CuInSn2SiN4 (P21/c) by r2SCAN+rVV10 => magnetic moment 0.00 μ_B/atom
trigonal Bi₂SnBe (#164) by r2SCAN+rVV10 => magnetic moment 0.00 μ_B/atom
orthorhombic ZrY₂GeTe₆ (#31) by r2SCAN+rVV10 => magnetic moment 0.00 μ_B/atom
K3LiGe2Si2 (Pnma) by r²SCAN => magnetic moment 0.00 μ_B/atom
monoclinic PtIr₂RuW (#8) by r²SCAN => magnetic moment 0.00 μ_B/atom
monoclinic CdRu₃W₃ (#8) by r²SCAN (remark: the magnetic order is undecided) => magnetic moment 0.01 μ_B/atom
Ta2NiH3 (Cc) by r²SCAN => magnetic moment 0.00 μ_B/atom
Sc2Rh (P4/mmm) by r²SCAN (remark: the magnetic order is undecided) => magnetic moment 0.33 μ_B/atom
RbNaCoMnSe3 (P-1) by r²SCAN (remark: the magnetic order is undecided) => magnetic moment 0.07 μ_B/atom
triclinic IrAu₃OF₄ (#1) by r²SCAN (remark: the magnetic order is undecided) => magnetic moment 0.06 μ_B/atom
monoclinic Pd₅Te₄ (#4) by r2SCAN+rVV10 => magnetic moment 0.00 μ_B/atom
cubic NiW₂Ti (#216) by r²SCAN => magnetic moment 0.00 μ_B/atom
NbCoB (Pmmn) by r²SCAN => magnetic moment 0.00 μ_B/atom
monoclinic calcium carbide (CaC₂) (#10) by r²SCAN => magnetic moment 0.00 μ_B/atom
Mg2PN3 (Cmc21) by r²SCAN => magnetic moment 0.00 μ_B/atom
triclinic ordered Ba₀.₄Sr₀.₆O (#2) by r²SCAN => magnetic moment 0.00 μ_B/atom
monoclinic Pd₅Te₃ (#3) by r2SCAN+rVV10 => magnetic moment 0.00 μ_B/atom
tetragonal TiAgLi₄Si₂O₉ (#99) by r²SCAN => magnetic moment 0.00 μ_B/atom
fergusonite lanthanum niobate (#15) by r2SCANh => magnetic moment 0.00 μ_B/atom
monoclinic TiGa₂MgO₆ (#13) by r²SCAN => magnetic moment 0.00 μ_B/atom
K3P11 (Pbcn) by r2SCAN+rVV10 => magnetic moment 0.00 μ_B/atom
monoclinic Zr₄Y₂O₁₁ (#12) by r²SCAN => magnetic moment 0.00 μ_B/atom
NaTi2Ge2NOF18 (P-1) by r²SCAN => magnetic moment 0.00 μ_B/atom
ThCr2Si2C (P4/mmm) by r²SCAN (remark: the magnetic order is undecided) => magnetic moment 0.00 μ_B/atom